Calculated properties

r2SCAN+rVV10 run on Li2Hg2Te3 (I-4m2, no. 119) finished: magnetization M = 0.00 μ_B/atom
r2SCAN+rVV10 run on Ba7SrTi8O24 (R3m) finished: magnetization M = 0.00 μ_B/atom
PBE run on CsCdBi (P213, no. 198) finished: magnetization M = 0.00 μ_B/atom
r2SCAN run on HfSnB (P-6m2) finished: magnetization M = 0.00 μ_B/atom
r2SCAN run on RbHS (R3m, no. 160) finished: magnetization M = 0.00 μ_B/atom
r2SCAN+rVV10 run on Cd2AlCl5 (P1, no. 1) finished: magnetization M = 0.00 μ_B/atom
r2SCAN+rVV10 run on Tl2SnI4 (Pbam) finished: magnetization M = 0.00 μ_B/atom
r2SCAN run on Y2Pt4CdIn (P4/mmm) finished: magnetization M = 0.00 μ_B/atom
r2SCAN run on Sr4NiPdCu2 (P-6m2, no. 187) finished: magnetization M = 0.00 μ_B/atom
r2SCAN+rVV10 run on Ge3Se2Br2 (C2/c, no. 15) finished: magnetization M = 0.00 μ_B/atom
r2SCAN run on Tl4BSe3Br (R3m, no. 160) finished: magnetization M = 0.00 μ_B/atom
r2SCAN+D4 run on ThZrSb2Te2 (Imm2, no. 44) finished: magnetization M = 0.00 μ_B/atom
r2SCAN+rVV10 run on LuHf2Ru3Si3 (Amm2, no. 38) finished: magnetization M = 0.00 μ_B/atom
r2SCAN+rVV10 run on Hg3P2Cl2 (C2/m, no. 12) finished: magnetization M = 0.00 μ_B/atom
r2SCAN+rVV10 run on PbBrCl3 (C2/m, no. 12) finished: magnetization M = 0.00 μ_B/atom
r2SCAN run on TbNbRu2 (Fm-3m, no. 225) (remark: 4f moments left out) finished: magnetization M = 0.00 μ_B/atom
rev-vdW-DF2 run on Hg2O (P21/m, no. 11) finished: magnetization M = 0.00 μ_B/atom
r2SCAN+rVV10 run on Ba2BiScO5 (I4mm, no. 107) finished: magnetization M = 0.00 μ_B/atom
r2SCAN+rVV10 run on TiSnO4 (C2/m, no. 12) finished: magnetization M = 0.00 μ_B/atom
r2SCAN run on HfTe (P4/nmm, no. 129) finished: magnetization M = 0.00 μ_B/atom
HSE06+D3 run on α-SnO (P4/nmm, no. 129) finished: magnetization M = 0.00 μ_B/atom
r2SCAN+rVV10 run on Cs2NaBAs2 (Immm) finished: magnetization M = 0.00 μ_B/atom
r2SCAN run on CaBi2Sb2O9 (Fmm2) finished: magnetization M = 0.00 μ_B/atom
r2SCAN+rVV10 run on La3BN (P3m1, no. 156) (remark: the magnetic order is undecided) finished: magnetization M = 0.00 μ_B/atom
r2SCAN+rVV10 run on CaSiH6 (R-3m) finished: magnetization M = 0.00 μ_B/atom
r2SCAN run on SrAg2Tl (Fm-3m, no. 225) finished: magnetization M = 0.00 μ_B/atom
HSE06 run on La2SiO4Se (Pbcm) finished: magnetization M = 0.00 μ_B/atom
r2SCAN+rVV10 run on CaLu2Se4 (I41/amd, no. 141) finished: magnetization M = 0.00 μ_B/atom
HSE06 run on Cu3PoS3Cl (R3m, no. 160) finished: magnetization M = 0.00 μ_B/atom
PBE run on FeAs2P2 (C2221, no. 20) finished: magnetization M = 0.00 μ_B/atom
r2SCAN run on K2CaMgF6 (Fm-3m, no. 225) finished: magnetization M = 0.00 μ_B/atom
r2SCAN+rVV10 run on TlHg2SbF6 (P-31m, no. 162) finished: magnetization M = 0.00 μ_B/atom